crystal	symmetry	system	theory	remark	¹⁷O A-tensor eigenvalue of smallest magnitude [MHz]	principal component of A(¹⁷O) with the second-largest magnitude [MHz]	oxygen-17 hyperfine interaction tensor eigenvalue farthest from zero [MHz]	core-polarization contribution to the ¹⁷O isotropic hyperfine coupling constant [MHz]
monoclinic HfO2	P21/c	Ni on Hf's site, charge -1, spin 1/2, about C1 symmetry, nucleus: O with 2 Hf at 2.01 to 2.08 Å and 1 Ni at 2.14 Å, 2.14 Å from the atom with the most spin	hybrid DFT (HSE06)	the ground state is unsure	-43.9	-44.3	-79.7	8.87